wurtzite AlN (space group P63mc), C on N's site, in its lowest form at each charge by HSE06 (remark: not checked against measurements) -> relaxation volume in charge state -1 with the Fermi level at the valence band maximum 4.4 Å3, Ω_rel for q = -1 with EF at the conduction-band minimum -2.6 Å3, slope of defect formation energy vs. (001) biaxial tensile strain, charge state -1, Fermi level at VBM -200 meV/%, ∂E_form/∂ε for [100] uniaxial loading with free lateral relaxation, tensile strain positive, charge -1, Fermi energy at the VBM -71 meV/%
GeSi3 (space group P-4m2, tetragonal), Na_{Ge} center, ordered alloy by G0W0 from r2SCAN + r2SCAN relaxation energies (remark: a doubtful quasiparticle; not converged with the cell's size; not checked against measurements) -> (0/1−) defect level above the top of the valence band 0.86 eV
gas-phase reaction Al(CH3CH(CH3)O)(CH3)2 + HOSiH2OSiH2OH → Al(OSiH2OSiH2OH)(CH3CH(CH3)O)(CH3) + CH4, path: direct proton transfer from the second OH; second reactant: a molecular model of a pair of neighbouring silanols; surface modeled: silica by ωB97M-V//ωB97X-D3(BJ) (remark: not checked against measurements) -> H(TS) − ΣH(isolated starting reactants) at 298 K for step 2 of 2 on the singlet path -148.2 kJ/mol
MoP (space group P-6m2, hexagonal), freestanding 0.63-nm-diameter nanowire oriented along the [10-10] direction, Mo6P6 per period, 12 atoms in total by RPBE on rescaled r2SCAN geometries (remark: this method missed its lab check on elements' work functions; partly reconstructed from the ideal cut) -> workfunction ϕ 4.33 eV
gas-phase reaction SnCl3(NEtMe) → SnHCl3 + MeN=CHMe by PBE0-D3(BJ) (remark: not checked against measurements) -> 298 K reaction enthalpy 87.8 kJ/mol, reaction entropy at 298 K and 1 bar 168 J/(mol K)
single Sc adatom on a free-standing pristine 1H-MoSe2 monolayer by HSE06+rVV10 on r2SCAN+rVV10 geometries (remark: not checked against measurements; a trap on the path costs more to leave; assumes that the spin changes freely) -> penetration barrier through the sheet from the landing site 0.78 eV
bare Ru(0001), band of the rock of CH3 bonded to C (mixed with the twist of CH2 bonded to C and S; the higher in wavenumber of 2 such; one mode per cell) at the reacting site after the step EtSH → SEt* + H* (EtSH dissociates at a bond to H), 1.0 nm² cell by rev-vdW-DF2 (remark: such values missed their lab check in r2SCAN+rVV10; the product may have lower forms) -> harmonic frequency 1205 cm^-1
Kr + Ag system (two neutral atoms in free space), zero of energy at infinitely separated atoms, lowest electronic state obtained by scalar-relativistic ωB97M-V (remark: not checked against measurements) -> interatomic potential energy U(r) at r = 0.3 Å 10187.5 eV, interatomic potential energy U(r) at r = 0.35 Å 6895.7 eV, interatomic potential energy U(r) at r = 0.4 Å 4898.5 eV, interatomic potential energy U(r) at r = 0.45 Å 3452.3 eV, interatomic potential energy U(r) at r = 0.5 Å 2479.4 eV, interatomic potential energy U(r) at r = 0.6 Å 1390.6 eV
first-order saddle point along the gas-phase oxidative-addition pathway from NiCl2 + Si2H6 to Ni(SiH3)2Cl2, reaction path with spin multiplicity 1 by ωB97X-D3(BJ) (remark: spin-contaminated) -> imaginary-mode wavenumber (magnitude) 182 cm^-1, Hirshfeld charge of the first reactant fragment -0.27 e, magnitude of the net spin population on the first reactant's atoms 0.10
Ga + Sb system (two neutral atoms in free space), putative electronic ground state by scalar-relativistic r2SCAN -> energy of the HOMO with the atoms 0.7 Å apart -2.19 eV, energy of the HOMO with the atoms 0.8 Å apart -3.74 eV, energy of the HOMO with the atoms 0.9 Å apart -6.85 eV, energy of the HOMO with the atoms 1 Å apart -7.40 eV, energy of the HOMO with the atoms 1.1 Å apart -7.38 eV, energy of the HOMO with the atoms 1.2 Å apart -7.04 eV
gas-phase dissociation Ga(MeCp)Me2 → GaMe2 + MeCp by PBE0-D3(BJ)//ωB97X-D3(BJ) (remark: not checked against measurements) -> 0 K bond dissociation energy 2.83 eV
monoclinic HfO2 (space group P21/c, monoclinic), H_{i}-La_{Hf} pair, charge +1, spin 1/2, about C1 symmetry, nucleus: Hf with 7 O at 2.02 to 2.47 Å, 2.05 Å from the atom with the most spin by PBEsol on HSE06 geometries (remark: the isotropic part lacks core polarization) -> isotropic hyperfine coupling constant of ¹⁷⁷Hf -14.6 MHz, axial hyperfine constant b of hafnium-177 with A∥ = a + 2b -0.69 MHz
gaseous SiCl(OMe), name: chloro(methoxo)silicon by binary-encounter-Bethe (BEB) theory on Hartree-Fock orbitals with an ωB97M-V threshold (remark: not checked against measurements) -> Maxwellian electron-impact ionization rate coefficient at Te = 2 eV 2.5e-16 m³/s, Maxwellian electron-impact ionization rate coefficient at Te = 3 eV 2e-15 m³/s, Maxwellian electron-impact ionization rate coefficient at Te = 5 eV 1.3e-14 m³/s, Maxwellian electron-impact ionization rate coefficient at Te = 10 eV 7e-14 m³/s
single Cl-for-Sc substitution 2.6 Å under the mixed Al–Sc termination of Al3Sc(111), Cl shifts off the site during geometry optimization by rev-vdW-DF2 (remark: this method missed its lab check on pure metals) -> substitution energy of Cl for Sc (Cl referenced to gas-phase HCl minus ½ H2, Sc to solid Sc) 2.79 eV, energy change on moving the impurity to this site from an equivalent site 4.9 Å below the surface -1.21 eV
loss of Br⁻ from AsFBr on gas-phase electron attachment to leave neutral AsF by CCSD(T)//ωB97X-D3(BJ) (remark: not checked against measurements) -> thermochemical threshold at 0 K -0.63 eV
Al2O3 (amorphous, 7.2 surface OH per nm²), surface O atom (bonded to 3 Al; accepting an H bond from O; 3.0 Å below the adsorbate-free surface's top heavy atom) beside intact adsorbed BH3, coverage = 0.90/nm2 by PBEsol ΔSCF on r2SCAN+rVV10 geometries (remark: its lab check passed, but had no case like this; one small patch, and a learned potential made the glass; the surface is metastable, as it has a lower form; a bond of the surface opens) -> O 1s XPS binding energy referred to the vacuum level of the surface before adsorption and calibrated to a single measured peak 536.02 eV, O 1s BE shift from the substrate signal -0.02 eV
β-Si3N4(0001) with 6.0 OH/nm² and 6.0 NH/nm², reaction Ru(chd)(CO)3 → Ru(chd)(CO)2* + CO (Ru(chd)(CO)3 = tricarbonyl(1,3-cyclohexadiene)ruthenium), 1.50 nm² supercell by ωB97M-V//r2SCAN+rVV10 (remark: not checked against measurements; the slab has a lower form) -> E(adsorbed products) − E(separated reactants) 0.44 eV, overall reaction energy, separated reactants to separated products 0.59 eV, by-product desorption energy 0.16 eV
SiOBr⁻ formation by electron attachment to gas-phase Si(O)HBr with loss of a neutral hydrogen atom by PBE0-D3(BJ)//ωB97X-D3(BJ) (remark: not checked against measurements) -> thermochemical threshold at 0 K 0.18 eV
dissociation of aqueous [NiCl2(H2O)4] into H⁺ and [NiCl2(OH)(H2O)3]⁻ by PBE0-D3(BJ)/SMD//B3LYP-D4 with 12 explicit outer waters (remark: the same calculation in ωB97M-V/SMD missed its lab check; the method's mean absolute error on like measurements is 2.2 log units) -> pK_a at 25 °C 9.4
reaction MoO2Cl2* + H* → MoO2Cl* + HCl* on Mo/Si-terminated tetragonal MoSi2(110) by r2SCAN+rVV10//rev-vdW-DF2 (remark: the same calculation in rev-vdW-DF2 missed its lab check; probably too high; only an estimate, as no saddle converged) -> ETS − EIS, with the reactants adsorbed separately as the initial state 1.72 eV
O⁻ + SiBr⁺ ion-pair channel of gas-phase SiOBr under electron impact by B2GP-PLYP-D3(BJ)//ωB97X-D3(BJ) (remark: not checked against measurements) -> thermochemical threshold at 0 K 11.46 eV
gas-phase reaction SiF4(SMe2) → SiF4 + Me2S by PBE0-D3(BJ) (remark: a ligand is only loosely held) -> initial-state Si-S bond length for the ligand that is lost 3.284 Å, sum of Wiberg-Mayer bond orders to the leaving ligand 0.08, sum of Bader atomic charges over the leaving ligand in the reactant 0.05 e, electronic dissociation energy to frozen fragments 25 kJ/mol
a-In–Ga–Zn–O with cation ratio In:Ga:Zn = 3:1:2, O atom (bonded to 2 In and 1 Zn; 2.80 Å from the defect) at interstitial H (charge -1; as a hydroxyl; nearest metals In at 2.4 Å, In at 2.5 Å, Ga at 2.6 Å, Zn at 2.7 Å and Zn at 2.8 Å) by r²SCAN (remark: not checked against measurements; a learned potential made the glass; metals trap two of the electrons, and in HSE06 such forms are almost never as stable as charge +1; without the cell's charged background, about 0.2 eV higher per unit of positive charge; with the core hole its sign may differ) -> O 1s XPS binding energy shift (initial-state approximation) referenced to the mean of all O sites in the defect-free film -0.50 eV, initial-state O 1s core-level shift (CLS) from the same atom's binding energy in the pristine structure -0.54 eV
Mo (space group Im-3m, cubic) by r²SCAN (remark: not checked against measurements) -> bulk Sharvin conductance per unit area in the [001] direction at 300 K 1.23 ×10¹⁵ S/m²